First-principles data

compound & symmetry & system & functional & remark & result \\
\hline
SiSn & Imm2 & (010) surface, 11.1 Å film, hydrogen-capped & HSE & - & IP 5.0 eV \\
rhombohedral Zr$_2$Ti$_2$CN$_3$ & R3m & neutral N vacancy (next to 6 Ti), 32-atom cell, from the pure elements & r²SCAN & - & E$_{form}$ 2.9 eV \\
tetragonal RuIrSi$_2$ & P4/mmm & - & PET-OMAD-S (machine-learned potential) & doubtful: the cell is unstable against strain in DFT & c$_{11}$ 276.1 GPa; c$_{12}$ 285.1 GPa; c$_{13}$ 208.0 GPa; c$_{33}$ 364.2 GPa; c$_{44}$ 89.27 GPa \\
orthorhombic digold trioxide (Au$_2$O$_3$) & Fdd2 & (010)-oriented surface, 12.8 Å film & SevenNet-0 (machine-learned potential) & - & specific surface energy 0.7 J/m² \\
monoclinic Hf$_2$ZrSe$_6$ & C2/m & - & HSE06@PBE & - & calculated direct band gap 1.187 eV \\
orthorhombic Ti$_2$HfCN$_2$(010) surface & Imm2 & 8.7 Å film & GGA-PBEsol & - & specific surface energy 1.6 J/m² \\
rhombohedral GeBi$_2$Te$_4$ & R-3m & 2D sheet, 1 layer & LDA & - & EA 4.4 eV \\
trigonal MnCu$_2$(0001) surface & P-3m1 & 18.7 Å film & LDA & doubtful & calculated E$_{gap}$ 0.0 eV \\
alpha-scandium(0001) surface & - & 7.6 Å film & GGA-PBEsol & - & mean nearest-neighbour (NN) spacing 3.105 Å; slab thickness between the outermost nuclei 4.923 Å; shortest interatomic contact 3.105 Å \\
Li2Sn5 & P4/mbm & Bi substituting for Sn (site 2 of 2), 5% Bi & LAK & doubtful & average DOS within approximately ±0.4 eV of the Fermi level 0.380 states/eV per atom \\
Sr2HfRuO6 & I4/m & F substituting for O (6-fold site), 16.7% F & GGA-PBE & doubtful & average DOS within approximately ±0.4 eV of the Fermi level 0.281 states/eV per atom; spin polarization ratio near the Fermi energy -67.13 % \\
BeAlCo2 & Fm-3m & - & TPSS & - & formation energy per atom -0.4 eV/atom \\
tetragonal ordered Hf$_{0.5}$Zr$_{0.5}$O$_2$ & P-4m2 & N-for-O substitution (10-fold site), 3.12% N & LDA & - & unit cell dimension a 3.557 Å; unit-cell edge length c 5.079 Å; avg. dopant–NN distance (10 neighbors) 2.418 Å; ΔV$_{atom}$/V$_{atom}$ 0.384 % \\
rhombohedral CuZnSe$_2$(11-20) surface & R3m & 5.9 Å film & GGA-PBE & - & calculated E$_{gap}$ 0.0 eV \\
LiAsSe2 & C2/m & (110) surface, 10.8 Å film & r²SCAN & - & IP 5.2 eV \\
cubic hafnium oxysulfide (HfOS) & P2$_1$3 & (001)-oriented surface, 11.3 Å film & GGA-PBEsol & - & specific surface energy 1.7 J/m² \\